Calculated properties

compound	space group	system	method	remark	result
Gd on the Hf sublattice paired with a missing O atom at the 180° ferroelectric domain wall on (010) in polar orthorhombic (Pca2₁) HfO2	-	tetragonal order retained and polar layers in registry across the DW, defect charge +1, sites (0, 0, 0) and (0.25, -0.25, 0.25) of the nonpolar reference cell, O site coordination 3, 1 pair/53 Å² of DW, DW propagation by intra-tetrahedral O displacement	HSE06 on r²SCAN+rVV10 geometries	not checked against measurements	total barrier to moving the same area of domain wall with no defect present 0.254 eV
filled skutterudite LaOs4P12	-	geometry optimized at the r²SCAN level	r²SCAN	-	ρλ at constant λ 43.5 ×10⁻¹⁶ Ω m²
HfZrO4	Pc	N on O's site next to W on Hf's site, polar orthorhombic phase, Hf and Zr in alternate (001) planes, charge +1, on the O site with 2 Hf at 2.04 to 2.13 Å and 1 Zr at 2.17 Å, atom: Hf with 6 O at 2.03 to 2.24 Å and 1 N at 2.30 Å, 2.3 Å from the defect	r²SCAN	-	net Bader charge on Hf in the ground state 2.64 e; shift in the QTAIM atomic charge of Hf from its value in the defect-free crystal -0.02 e
GaN (gallium(III) nitride)	P63mc	WZ, [0001] tension, other σij = 0	r²SCAN	-	minimum eigenvalue of the acoustic tensor at 12.5% tensile strain 58.0 GPa